the gas-phase reaction ZnMe(OSiMe3) → ZnMe + OSiMe3; PBE0-D3(BJ); Zn-O distance to the leaving ligand in the reactant 1.755 Å; total Wiberg-Mayer bond order to the leaving ligand 0.38; relaxed force constant of the bond that breaks 358 N/m; Bader charge on the leaving ligand in the reactant -0.67 e; electronic dissociation energy to unrelaxed fragments 449 kJ/mol